Computed values

Calculations on orthorhombic Rb2Pd3S4 in Fddd, No. 70 with HSE03 yield a calculated band gap Eg of 2.08 eV.
Calculations on a two-dimensional structure of trigonal PtSeTe in P-3m1, No. 164 (3 monolayers) with DFT-LDA yield a work function Φ of 5.31 eV.
Calculations on a neutral F vacancy (next to 2 Ni) in a sheet of NiBi2F8 (33-atom cell) with LDA+U yield a net spin magnetisation per cell of 5 μ_B and a maximum site-projected spin moment of 1.734 μ_B.
With r2SCAN meta-GGA, we obtain for a neutral La monovacancy in trigonal LaAl2Si2 in P-3m1, No. 164 (45-atom supercell) a mean outward displacement of first-shell atoms from the defect site of -0.032 Å and a largest displacement of a host atom of 0.034 Å.